Calculations on Tc3N2 (R-3m) with time-dependent r2SCAN yield a main peak of electron energy loss by TDDFT of 30.5 eV.